Calculated properties

## NbZrGe2O8 in P-4m2
DFT (PBEsol) results
ΔHf: -2.25 eV per atom

## monoclinic ScGa2AlO6 in Cm, No. 8
RPBE results
remark: doubtful: it includes the strain energy of another functional's geometry
ΔHf: -2.37 eV per atom

## tetragonal CsRbNaScF6 in P4_2/mmc, No. 131
DFT (PBEsol) results
ΔHf: -3.34 eV per atom

## hexagonal VWN2 in P-6m2, No. 187
PET-OMat-S (machine-learned potential) results
ΔHf: -0.79 eV per atom

## hexagonal CoNi3 in P6_3/mmc, No. 194
DFT (r2SCAN) results
ΔHf: 0.01 eV per atom

## tetragonal RuCoPd2Si8 in P4mm, No. 99
DFT (PBEsol) results
ΔHf: -0.40 eV per atom

## TiV2NbO8 in Pmmm
DFT-LDA results
remark: doubtful: it includes the strain energy of another functional's geometry
ΔHf: -3.01 eV per atom

## hexagonal lithium iodate
DFT (PBEsol) results
ΔHf: -1.08 eV per atom
lab value: formation enthalpy -503 kJ/mol (298 K)

## TaMoS4, sheet
PET-OMAD-S (machine-learned potential) results
ΔHf: -1.05 eV per atom

## Mo4AlSe8 in F-43m
DFT (PBE) results
ΔHf: -0.63 eV per atom

## trigonal PtSSe in P3m1, No. 156
PBE+D3(BJ) results
ΔHf: -0.41 eV per atom

## tetragonal CoCu2 in I4/mmm, No. 139
DFT (PBE) results
remark: doubtful: it includes the strain energy of another functional's geometry
ΔHf: 0.15 eV per atom